Calculations on a sheet of HfS2Cl2 in C2/m, #12 (2-layer) with r2SCAN+D3(BJ) yield an E_vac − E_VBM of 6.3 eV.
With PBEsol, we obtain for the SnGeBi2Se5(0 1 0) surface in Cm, #8 (film thickness 5.8 Å) an E_vac − E_VBM of 4.6 eV.
Calculations on the CsBeF3(0 0 1) surface in P2_12_12_1, #19 (film thickness 6.5 Å) with r2SCAN yield an E_vac − E_VBM of 7.5 eV.
With r2SCAN, we obtain for the AcZnAsO(1 0 1) surface in P4/nmm, #129 (film thickness 7.6 Å) an E_vac − E_VBM of 4.3 eV.
Calculations on a sheet of AsSe2 in C2/m, #12 (1 monolayer) with rVV10 yield an E_vac − E_VBM of 5.2 eV.
Calculations on the CaAlAsO(11-20) surface in P6_3mc, #186 (film thickness 7.8 Å) with r2SCAN yield an E_vac − E_VBM of 4.9 eV.
With optB88-vdW, we obtain for a sheet of Y2CI2 in P-3m1 (1 layer) an E_vac − E_VBM of 5.4 eV.
With HISS, we obtain for the CdSn3Se4(10-10) surface in R-3m, #166 (film thickness 4.8 Å) an E_vac − E_VBM of 4.8 eV.
Calculations on the ScCuSe2(0 0 1) surface in C2/m, #12 (film thickness 11.7 Å) with HSE12s yield an E_vac − E_VBM of 5.4 eV.
With HLE17, we obtain for the Ag3AsSe4(1 0 0) surface in Pmn2_1, #31 (film thickness 11.9 Å) an E_vac − E_VBM of 6.3 eV.
Calculations on a sheet of Sn4GeS5Se5 in Cm (1 layer) with HISS+SOC (remark: doubtful) yield an E_vac − E_VBM of 7.0 eV.
Calculations on the (11-20) surface of RbLiPdF6 in P312 (5.2 Å film) with PBEsol yield an E_vac − E_VBM of 7.5 eV.